Calculated properties

Q: What does r2SCAN+U+rVV10 give for Ni(NO₃)₂·4H₂O (P-1)?
A: The Pugh's ratio B/G is 2.31, the longitudinal acoustic velocity is 4.64 km/s, the v_t is 2.43 km/s, the mean sound speed is 2.72 km/s, the Debye characteristic temperature is 396 K and the minimum lattice thermal conductivity is 1.3 W m-1 K-1.

Q: What does DFT-r2SCAN give for Ag₄TeS₄ (I4/m)?
A: The N_4d(E_F) of Ag in states/(eV·Ag atom) is 0.28, the N_5s(E_F) of Te in states/(eV·Te atom) is 0.21, the N_5p(E_F) of Te in states/(eV·Te atom) is 0.34 and the N_3p(E_F) of S in states/(eV·S atom) is 0.78.

Q: What does r2SCAN+U give for Mg3FeSi2O8 (P21/c)?
A: The Pugh's ratio B/G is 1.76, the longitudinal acoustic velocity is 8.15 km/s, the v_t is 4.63 km/s, the mean sound speed is 5.15 km/s, the Debye characteristic temperature is 700 K and the minimum lattice thermal conductivity is 2.0 W m-1 K-1.

Task: estimate the DFT-r2SCAN result for Zn₁₁AuZr (C2/m).
Answer: ΔH_f -0.17 eV atom⁻¹

Task: estimate the DFT-HSE06 result for C₁₅H₁₃FO₃S (P-1).
Answer: calculated smallest direct band-gap energy E_g,dir 4.50 eV and calculated band gap in the presence of spin-orbit coupling 4.45 eV

Q: What does DFT-r2SCAN give for Y3Ga3Al2 (Cmcm)?
A: The ΔH_f is -0.68 eV atom⁻¹.

Task: estimate the r2SCAN+rVV10 shifted to the HSE06 gap result for YBi3O4Cl4 (Pmm2).
Answer: static refractive index n(0) 2.24, electronic contribution to the dielectric constant 5.02, refractive index at 589 nm 2.31, birefringence in the long-wavelength limit 0.127, optical birefringence at 589 nm 0.139 and ν_d 25

Q: What does DFT-HSE06 give for ZnCuPuP₂ (P3m1)?
A: The calculated smallest direct band-gap energy E_g,dir is 0.63 eV.

Q: What does DFT-r2SCAN give for ScTi2PtN (I4/mcm)?
A: The Drude plasma frequency is 2.39 eV, the v_F,rms is 3.37 ×10⁵ m/s, the interconnect figure of merit ρλ is 30.3 ×10⁻¹⁶ Ω m², the minimum unscreened plasma frequency is 2.08 eV, the maximum plasma frequency is 2.91 eV and the figure of merit ρλ along the optimal transport axis is 21.9 ×10⁻¹⁶ Ω m².

Q: What does DFT-r2SCAN give for ZnIrKH₆ (P312)?
A: The band gap E_g neglecting spin-orbit coupling (r2SCAN) is 3.03 eV.

Q: What does DFT-r2SCAN give for Sn₅Y (Pmmn)?
A: The real permittivity ε′ at 633 nm is -22 and the imaginary part of the dielectric constant at a wavelength of 633 nm is 39.

Q: What does DFT-r2SCAN give for NbZn12 (I4/mmm)?
A: The ΔH_f is -0.03 eV atom⁻¹.